Computed values

Task: estimate the DFT (r2SCAN) result for BCd₃O₇P in Pna2₁, no. 33.
Answer: r2SCAN electronic dielectric constant 3.30

Q: What does DFT (r2SCAN) give for Cd₂O₄Ti in Pbam, no. 55?
A: The r2SCAN electronic dielectric constant is 5.60.

Task: estimate the DFT (r2SCAN) result for FPrS in P4/nmm, no. 129.
Answer: r2SCAN electronic dielectric constant 5.33

Task: estimate the DFT (r2SCAN) result for ordered Sc₀.₂₅Ga₀.₇₅N in Cm, no. 8.
Answer: r2SCAN electronic dielectric constant 5.78